First-principles data

a-InGaZnO (In:Ga:Zn = 10:1:1), O atom (bonded to 2 In and 1 Ga; 3.06 Å from the defect) at an O vacancy holding two H (charge 0; as two H on metals; the missing O was bonded to 3 In and 1 Ga; nearest metals Ga at 1.8 Å, In at 2.3 Å, In at 2.4 Å, In at 2.5 Å and In at 3.6 Å) by r²SCAN (remark: not checked against measurements; a learned potential made the glass; includes a lasting rearrangement of the glass; with the core hole its sign may differ) => initial-state O 1s core-level shift (CLS) from the mean O binding energy in the defect-free film -0.21 eV, O 1s binding energy shift without final-state effects, relative to the same atom in the absence of the defect -0.03 eV
amorphous In-Ga-Zn oxide (In:Ga:Zn = 5:1:3), O atom (bonded to 2 In and 2 Zn; 2.98 Å from the defect) at an O vacancy holding one H (charge -1; as H on metal; the missing O was bonded to 3 In and 1 Zn; nearest metals In at 2.0 Å, In at 2.0 Å, Zn at 2.3 Å, In at 2.5 Å and In at 3.7 Å) by r²SCAN (remark: not checked against measurements; a learned potential made the glass; it may ionize in a larger cell; metals trap two of the electrons, and in HSE06 such forms are almost never as stable as charge +1; without the cell's charged background, about 0.2 eV higher per unit of positive charge; with the core hole its sign may differ) => initial-state O 1s core-level shift (CLS) from the mean O binding energy in the defect-free film -0.32 eV, O 1s binding energy shift without final-state effects, relative to the same atom in the absence of the defect 0.00 eV